At the LDA level, a (110)-oriented chalcopyrite CdGeAs2 surface (6.3 Å thin film) shows an electron affinity of 5.0 eV.
According to PBEsol+SOC, a (010)-oriented monoclinic Ga3AlP2As2 surface (space group Cm) (9.9 Å thin film) has an electron affinity of 4.4 eV.
According to HSE06@PBE, a freestanding sheet of tetragonal YOI (space group P4/nmm) (N = 3 layers) has an electron affinity of 2.3 eV.
According to r²SCAN, the (100) surface of NaMgF3 (space group Pnma) (5.5 Å film) has an electron affinity of 1.5 eV.
At the GGA-PBEsol level, a (001)-oriented monoclinic ScAlO3 surface (space group C2/m) (11.5 Å thin film) shows an electron affinity of 3.2 eV.
At the GGA-PBE level, a (0001)-oriented ilmenite-type LiTaO3 surface (space group R-3) (9.7 Å thin film) shows an electron affinity of 2.2 eV.
According to r²SCAN+D3(BJ), a sheet of PbHgTe2 (space group R3m) (1 layer) has an electron affinity of 4.7 eV.
At the GGA-PBEsol level, neutral selenium on the sulfur site (next to 2 Bi and 4 Sc) in a sheet of ScBiSSeTe (cell size N_atoms = 20) (remark: doubtful) shows an electron affinity of 4.9 eV.
At the r²SCAN level, a film with its surfaces parallel to the (001) planes of CaCl2 (thickness ~10 Å, Ba replacing the outermost Ca atoms) shows an electron affinity of 0.7 eV.
At the GGA-PBEsol level, a (100)-oriented monoclinic Pb3S2Se surface (space group C2/m) (19.3 Å thin film) shows an electron affinity of 4.0 eV.
According to rev-vdW-DF2, a freestanding sheet of monoclinic WMoS3Se (space group Cm) (N = 3 layers) (remark: doubtful) has an electron affinity of 5.3 eV.
At the optB86b-vdW level, a (100)-oriented surface of rutile (TiO2) (7.0 Å thin film) shows an electron affinity of 5.9 eV. Measurements on TiO2 (rutile, P42/mnm) find an electron affinity of 3.9 eV (approximate).
According to GGA-PBE, a (110)-oriented cubic BN surface (space group F-43m) (6.4 Å thin film) has an electron affinity of 4.3 eV. As measured, BN (cubic, F-43m) has an electron affinity of -0.3 eV.
At the PBEsol+D3 level, a sheet of Sb4S3SeTe2 (remark: doubtful) shows an electron affinity of 4.5 eV.
At the HSE06@PBE level, a freestanding sheet of trigonal CdBrI (space group P3m1) (N = 4 layers) (remark: doubtful) shows an electron affinity of 4.6 eV.
According to HSE06, a (0001)-oriented hexagonal K3P surface (space group P63/mmc) (15.2 Å thin film) has an electron affinity of 1.7 eV.